Calculated properties

At the r2SCAN level, Sn on In's site in InAlP2 (space group P-4m2) shows a Bader charge of the Sn atom in charge state +1 of 1.08 e.

At the r2SCAN level, the point defect Sn_Se in MgZn7Se8 (magnesium zinc selenide) (space group F-43m) (ordered alloy, 16e Wyckoff site, 4-fold Zn coordination, average bond length 2.47 Å) shows a Bader charge of the Sn atom in charge state +4 of 0.89 e, a Bader charge of the Sn atom in charge state 0 of -0.11 e and a Bader charge of the Sn atom in charge state -2 of -0.28 e.